First-principles data

According to r²SCAN, monoclinic Pt7Zn3 [C2/m] has a volume of 14.7 Å³ per atom. According to r²SCAN, tetragonal Y2Al [I4/mmm] has a volume of 27.1 Å³ per atom. At the r²SCAN level, monoclinic Zr8C4O3 [C2/m] shows a volume of 13.4 Å³ per atom. At the r²SCAN+rVV10 level, monoclinic CsTl2HgBr6 [Cm] shows a volume of 36.0 Å³ per atom.